Calculated properties

compound	symmetry	system	functional	electronic density of states near the Fermi level (within about 0.4 eV) [states/eV per atom]
Sn6C5Ge	P3m1	gallium-for-tin substitution (Ga_Sn) (site 3 of 6), 5.56% Ga doping	rVV10	0.100
GaB6As	C2	neutral boron vacancy (V_B) (site 11 of 12), 32-atom supercell	PBE	0.120